Formula; Case; Theory; Remark; Result
solid Cr(C10H15N)(CO)3 (C10H15N has SMILES CC(c1ccccc1)N(C)C); molecular crystal, space group P212121, 4 formula units per primitive cell; rev-vdW-DF2; "this method missed its lab check on differences between like compounds; this functional's sublimation energies depend on the pseudopotentials"; "electronic sublimation energy (no vibrational corrections) 116.4 kJ/mol; molar enthalpy of sublimation at T = 298 K 110.8 kJ/mol; energy required to separate the crystal into isolated molecules frozen at their crystal geometry 120.9 kJ/mol; energy change on relaxing an isolated molecule from its crystal geometry -4.5 kJ/mol"
solid Rh(C9H15O2)3 (C9H15O2 has SMILES CCCCC(C(C)=O)=C(C)[O-]); molecular crystal, space group P-1, 2 formula units per primitive cell, hypothetical packing copied from the Co analogue; r2SCAN-D4//rev-vdW-DF2; the same calculation in rev-vdW-DF2 missed its lab check on differences between like compounds; "electronic sublimation energy (no vibrational corrections) 183.8 kJ/mol; approximate solid-to-gas enthalpy change at 298 K (static energy change − 2RT) 178.8 kJ/mol; D4 dispersion contribution to the static sublimation energy 123.5 kJ/mol"
solid Al(CNtBu)(tBu)3; molecular crystal, space group P21/c, 8 formula units per primitive cell; rev-vdW-DF2; "this method missed its lab check on differences between like compounds; this functional's sublimation energies depend on the pseudopotentials"; "electronic sublimation energy (no vibrational corrections) 117.4 kJ/mol; approximate solid-to-gas enthalpy change at 298 K (static energy change − 2RT) 112.4 kJ/mol; energy required to separate the crystal into isolated molecules frozen at their crystal geometry 120.0 kJ/mol; energy change on relaxing an isolated molecule from its crystal geometry -2.7 kJ/mol"
solid Mn(C2H12B2N)2 (C2H12B2N has SMILES [BH3-][N+]([BH3-])(C)C); molecular crystal, space group I-42d, 4 formula units per primitive cell; rev-vdW-DF2; "this method missed its lab check on differences between like compounds; this functional's sublimation energies depend on the pseudopotentials"; "electronic sublimation energy (no vibrational corrections) 99.6 kJ/mol; molar enthalpy of sublimation at T = 298 K 95.6 kJ/mol; energy required to separate the crystal into isolated molecules frozen at their crystal geometry 100.7 kJ/mol; energy change on relaxing an isolated molecule from its crystal geometry -1.1 kJ/mol"
solid Mn(C7H11)(PMe3)(CO)2 (C7H11 has SMILES C=C(C)[CH-]C(=C)C); molecular crystal, space group Pnma, 4 formula units per primitive cell; r2SCAN+rVV10//rev-vdW-DF2; the same calculation in rev-vdW-DF2 missed its lab check on differences between like compounds; "electronic sublimation energy (no vibrational corrections) 118.2 kJ/mol; molar enthalpy of sublimation at T = 298 K 112.1 kJ/mol"
sublimation Zn2(C17H32N3)2(Et)2(s) → Zn2(C17H32N3)2(Et)2(g) (C17H32N3 has SMILES CCN(CC)C(=NC1CCCCC1)[N-]C1CCCCC1); molecular crystal, space group P-1; r2SCAN-D4//rev-vdW-DF2; the same calculation in rev-vdW-DF2 missed its lab check on differences between like compounds; "electronic sublimation energy (no vibrational corrections) 172.7 kJ/mol; molar enthalpy of sublimation at T = 298 K 170.3 kJ/mol; D4 dispersion contribution to the static sublimation energy 129.3 kJ/mol"
solid Os(C20H28) (C20H28 has SMILES CC(C)(C)C([c-]1cccc1)C([c-]1cccc1)C(C)(C)C); molecular crystal, space group Pbca, 8 formula units per primitive cell, hypothetical packing copied from the Ru analogue; r2SCAN-D4//rev-vdW-DF2; the same calculation in rev-vdW-DF2 missed its lab check on differences between like compounds; "electronic sublimation energy (no vibrational corrections) 116.1 kJ/mol; approximate solid-to-gas enthalpy change at 298 K (static energy change − 2RT) 111.1 kJ/mol; D4 dispersion contribution to the static sublimation energy 77.5 kJ/mol"
solid Ti(C10H18N2P)3 (C10H18N2P has SMILES CC(C)(C)c1n[n-]c(C(C)(C)C)p1); molecular crystal, space group P-1, 2 formula units per primitive cell, an ordered model of a disordered crystal; r2SCAN-D4//rev-vdW-DF2; the same calculation in rev-vdW-DF2 missed its lab check on differences between like compounds; "electronic sublimation energy (no vibrational corrections) 151.0 kJ/mol; approximate solid-to-gas enthalpy change at 298 K (static energy change − 2RT) 146.0 kJ/mol; D4 dispersion contribution to the static sublimation energy 112.7 kJ/mol"